First-principles data

crystal & space group & case & theory & remark & result \\
\hline
AgCu2PS4 & Pmn21 & C substituting for S (site 1 of 3), 1 in 16 & PBEsol & doubtful: the moment doesn't fit the electron count, so bands are partly filled on this k-mesh & total spin magnetic moment of the cell 1.766 μ_B; maximum atom-resolved spin moment 0.299 μ_B \\
monoclinic Ga3CuTi3 & C2/m & (001)-oriented surface, 13.4 Å thick film & LDA & - & mean density of states in a window of roughly ±0.2 eV centred on EF 0.796 states/eV per atom \\
trigonal Ga2Au2CaSr & P-3m1 & (11-20)-oriented surface, 9.1 Å thick film & HISS & - & calculated VBM–CBM gap 0.00 eV \\
trigonal Ba2SeH2 & P-3m1 & (10-11)-oriented surface, 17.3 Å thick film & HISS & - & calculated minimum direct band gap 2.960 eV \\
tetragonal ZnRuBaP & P4/nmm & - & r²SCAN & - & cell volume per atom 23.9 Å³/atom \\
tetragonal ZnZrHfMg & P4mm & W_Hf, 1-in-8 replacement & PET-MAD-S 1.6 (machine-learned potential) & - & substitution energy E_sub 1.15 eV \\
trigonal Ga2In2SSe3 & P3m1 & V_Se^× (site 5 of 6), 48-atom simulation cell, with respect to the elemental phases & LDA & doubtful: it includes the strain energy of another functional's geometry & E_form 3.15 eV \\
monoclinic RhRb4O4 & C2/m & - & HSE06 & - & calculated VBM–CBM gap 2.52 eV \\
tetragonal GaFe5V4 & P4/mmm & (110)-oriented surface, 6.0 Å thick film & PBEsol & - & mean density of states in a window of roughly ±0.2 eV centred on EF 0.879 states/eV per atom; spin polarisation of the electronic states near the Fermi level -11.68 %; maximum atom-resolved spin moment 0.269 μ_B \\
cubic Co4RuZr & F-43m & - & r²SCAN & - & mean density of states in a window of roughly ±0.4 eV centred on EF 0.992 states/eV per atom; spin polarisation of the electronic states near the Fermi level -54.89 %; maximum atom-resolved spin moment 1.795 μ_B \\
tetragonal Ru4VZr5 & P4/mmm & (110)-oriented surface, 4.6 Å thick film & r²SCAN & not the ground state; doubtful & surface energy per unit area 1.95 J/m2 \\
monoclinic In2PAs & Cm & Si_In (site 1 of 8), 1-in-16 replacement & r2SCAN+rVV10 & doubtful: it includes the strain energy of another functional's geometry & substitution energy E_sub 1.38 eV \\
cubic Rh3V & Pm-3m & Fe_V, 1-in-8 replacement & TASK & - & mean density of states in a window of roughly ±0.4 eV centred on EF 0.690 states/eV per atom; spin polarisation of the electronic states near the Fermi level 6.72 %; total spin magnetic moment of the cell 4.913 μ_B; maximum atom-resolved spin moment 3.569 μ_B \\
tetragonal Mo5Nb4Ta & P4/mmm & (110)-oriented surface, 6.8 Å thick film & HSE06 & - & calculated VBM–CBM gap 0.00 eV \\
tetragonal PtRh & P4/nmm & Rh_Pt^×, in the rhodium-rich limit, using a cell of 32 atoms & r2SCAN+SOC & doubtful: it includes the strain energy of another functional's geometry & E_form -0.05 eV \\
Hf5MoRu4 & P4/mmm & - & PET-OMAD-S (machine-learned potential) & - & formation energy per atom -0.62 eV per atom \\